Calculated properties

r2SCAN+rVV10 predicts that initially bare Cu(111), after adsorbing 13.7 I per nm² (0.66 nm² cell) (remark: a rebuilt layer, which a real surface needn't reach; from a provisional projection; r2SCAN+rVV10's magnetism here may be an artefact) has a back-bond strength as mean ICOHP before modification, Cu–Cu bonds that stay intact at surface Cu bonding to 1 added I of -0.84 eV and a final-state average ICOHP of the unbroken back bonds to Cu of surface Cu atoms having 1 added I neighbors of -0.85 eV.